Calculated properties

[r²SCAN+rVV10] monoclinic Y6Bi2Sb3Te in C2/m: bulk modulus = 64 GPa
[r²SCAN+U+rVV10] orthorhombic thallium iron bromide TlFeBr4 in Pnna: bulk modulus = 15 GPa
[r2SCAN] orthorhombic Nb3SiB in Cmcm: bulk modulus = 208 GPa
[r2SCAN] hexagonal Ca2CuAl3 intermetallic in P6_3/mmc: bulk modulus = 64 GPa
[r²SCAN+rVV10] Ba4ZrSe6 in R-3c: bulk modulus = 43 GPa
[r2SCAN] Pd2AgAu3 in Fddd: bulk modulus = 156 GPa
[r2SCAN] monoclinic lanthanum tin fluoride La2SnF8 in C2/m: bulk modulus = 74 GPa
[r2SCAN] trigonal titanium molybdenum gallium carbide Ti3MoGa2C2 in P3m1: bulk modulus = 166 GPa